Calculated properties

r2SCAN+rVV10 run on polar orthorhombic (Pca21) Hf0.5Zr0.5O2 with Y on 3.12% of the cation sites, Ga on 3.12% of the cation sites and compensating vacancies on 1.56% of the O sites, stress-free, one quasi-random Hf15Zr15YGaO63 cell, uniform polarization reversal with the polar and spacer layers swapping roles (remark: not checked against measurements; the band's highest image may be no saddle; another path to the same state is lower) finished: ferroelectric switching energy barrier = 101.7 meV per formula unit
r2SCAN+rVV10 run on Hf₀.₅Zr₀.₅O₂ in the polar orthorhombic Pca2_1 structure doped with Ge at 3.12% of cation sites and containing uncompensated O vacancies at 1.56% of O sites, unstressed, one Zr₁₆Hf₁₅GeO₆₃ SQS, uniform polarization inversion, polar → tetragonal → reversed polar (remark: not checked against measurements) finished: ferroelectric switching energy barrier = 46.1 meV per formula unit, energy of the switched state relative to the initial state, with the dopant sites unchanged = 28.7 meV per formula unit, half of the polarisation reversal 2P_s along the c-axis = 48.2 μC/cm²
GGA-PBEsol run on wurtzite AlN with In on 4.17% of the cation sites, stress-free, one quasi-random Al46In2N48 cell, lowest unconstrained path found for polarization reversal in 48 formula units (remark: not checked against measurements) finished: ferroelectric switching energy barrier = 87.7 meV per formula unit
HSE06 on r2SCAN+rVV10 geometries run on polar orthorhombic (Pca21) Hf0.5Zr0.5O2 with Ge on 6.25% of the cation sites and uncompensated vacancies on 3.12% of the O sites, stress-free, one quasi-random Hf15Zr15Ge2O62 cell, uniform polarization reversal with oxygen crossing the cation planes, through Pbcm (remark: not checked against measurements) finished: ferroelectric switching energy barrier = 168.4 meV per formula unit
r²SCAN run on ZrO₂ (polar orthorhombic, Pca2_1) with Y on 6.25% of cation sites and O-site vacancies of which 1.56% of O sites are compensating and 1.56% uncompensated, cell relaxed to zero stress, single Zr₃₀Y₂O₆₂ SQS, all units switched together through Pbcm, oxygen penetrating the cation planes (remark: not checked against measurements) finished: ferroelectric switching energy barrier = 142.7 meV per formula unit, energy of the switched state relative to the initial state, with the dopant sites unchanged = 10.7 meV per formula unit, half of the polarisation reversal 2P_s along the c-axis = 68.1 μC/cm²
r²SCAN run on wurtzite GaN with Y on 16.7% of the cation sites, (0001) film at +1% biaxial strain, one quasi-random Ga40Y8N48 cell, lowest unconstrained path found for polarization reversal in 48 formula units (remark: not checked against measurements) finished: ferroelectric switching energy barrier = 81.8 meV per formula unit
GGA-PBEsol run on wurtzite AlN with Zn on 8.33% of the cation sites and Ta on 4.17% of the cation sites, stress-free, one quasi-random Al42Zn4Ta2N48 cell, lowest unconstrained path found for polarization reversal in 48 formula units (remark: not checked against measurements) finished: ferroelectric switching energy barrier = 84.5 meV per formula unit
r2SCAN+rVV10 run on wurtzite Al₀.₆₇Sc₀.₃₃N doped with 8.33% Ga on the cation sites, (0001) thin film, +3% epitaxial strain, one Al₂₈Sc₁₆Ga₄N₄₈ SQS supercell, lowest unconstrained path found for ferroelectric switching of 48 f.u. (remark: not checked against measurements) finished: ferroelectric switching energy barrier = 46.1 meV per formula unit
r2SCAN+rVV10 run on La,Sc-codoped polar orthorhombic (Pca2_1) Hf₀.₅Zr₀.₅O₂ with La on 3.12% and Sc on 3.12% of the cation sites and compensating vacancies on 1.56% of the O sites, σ = 0, one Hf₁₅Zr₁₅LaScO₆₃ SQS supercell, coherent polarization reversal with polar/spacer layer exchange (remark: not checked against measurements; another path to the same state is lower) finished: ferroelectric switching energy barrier = 95.3 meV per formula unit
LDA run on wurtzite AlN doped with 33.3% Lu on the cation sites, (0001) layer under equibiaxial strain of +3%, one Al₃₂Lu₁₆N₄₈ special quasi-random cell, domain-wall-free polarity inversion through the h-BN-like layered structure (remark: not checked against measurements) finished: ferroelectric switching energy barrier = 119.1 meV per formula unit, energy of the switched state relative to the initial state, with the dopant sites unchanged = 1.5 meV per formula unit, half of the polarisation reversal 2P_s along the c-axis = 87.8 μC/cm²
GGA-PBEsol run on wurtzite AlN with La on 16.7% of the cation sites, (0001) film at +3% biaxial strain, one quasi-random Al40La8N48 cell, lowest unconstrained path found for polarization reversal in 48 formula units (remark: not checked against measurements) finished: ferroelectric switching energy barrier = 37.5 meV per formula unit
LDA run on HfO₂ (polar orthorhombic, No. 29) doped with Al and Ta on 6.25% and 6.25% of the cation sites respectively, unstressed, one Hf₂₈Al₂Ta₂O₆₄ SQS, uniform polarization inversion, polar → tetragonal → reversed polar (remark: not checked against measurements; the tetragonal structure is distorted) finished: ferroelectric switching energy barrier = 59.0 meV per formula unit, energy of the switched state relative to the initial state, with the dopant sites unchanged = 2.5 meV per formula unit, half of the polarisation reversal 2P_s along the c-axis = 53.1 μC/cm²